{"compound": "Ag4OSe", "space_group": "#99", "method": "r2SCAN+D3(BJ)", "remark": "doubtful: it relaxed to a cell whose proportions differ from the given one's by over 8%", "electron band mass [m0]": 0.19}
{"compound": "Pt2CuB", "space_group": "#74", "method": "HSE06", "mean atomic volume [Å^3/atom]": 12.8}
{"compound": "YHf2Al6", "space_group": "#191", "method": "HSE06", "lowest optical-branch frequency at the BZ center (negative for an imaginary mode) [cm-1]": 91.60}
{"compound": "BaMgO2", "space_group": "#51", "method": "PBEsol", "remark": "doubtful: two programs disagree under PBEsol", "mean atomic volume [Å^3/atom]": 18.0}
{"compound": "In3AlSbP3", "space_group": "Pm", "method": "r2SCAN", "reciprocal of the direction-averaged inverse hole effective mass [m0]": 0.185, "maximum zone-centre vibrational frequency of the computational cell [cm-1]": 388.7}
{"compound": "Cu2SbPS8", "space_group": "C2", "method": "HSE06+D3(BJ)", "calculated energy band gap [eV]": 1.53}
{"compound": "TiMn2Ga", "space_group": "#225", "system": "-2.4% biaxial strain in the (001) plane", "method": "PBEsol+DMFT", "maximum PM-phase persistent d-shell moment [μB]": 1.929, "largest instantaneous d-electron local moment [μB]": 2.672, "effective mass enhancement": 3.861}
{"compound": "TiRhCu", "space_group": "C2/c", "method": "HSE06", "N(E) within ~0.2 eV of EF [states/eV per atom]": 0.301, "shear modulus (VRH average) [GPa]": 52.51, "polycrystalline Young's modulus (Hill) [GPa]": 144.1, "Poisson's ratio νH in the Hill approximation": 0.372, "vL (polycrystal) [km/s]": 5.481, "isotropic aggregate VS [km/s]": 2.475}
{"compound": "K3NaC4N4", "space_group": "#6", "method": "GW (G₀W₀@HSE06)", "calculated energy band gap [eV]": 9.57}
{"compound": "BaZnInGa2", "space_group": "Imm2", "method": "LDA", "enthalpy of formation [eV atom⁻¹]": -0.42}
{"compound": "BaSr2Zn", "space_group": "#139", "method": "r2SCAN", "N(E) within ~0.4 eV of EF [states/eV per atom]": 0.969, "maximum zone-centre vibrational frequency of the computational cell [cm-1]": 107.9, "energy relative to the composition-weighted average of Sr3Zn and Ba3Zn in their P4/mmm forms [meV per atom]": -8.811}
{"compound": "TaV2SiC4", "space_group": "P3m1", "system": "-2% biaxial strain in the (10-10) plane", "method": "PBEsol", "N(E) within ~0.2 eV of EF [states/eV per atom]": 0.600, "strain energy per atom [meV per atom]": 10.66, "mean in-plane normal stress in the tension-positive convention [GPa]": -7.428}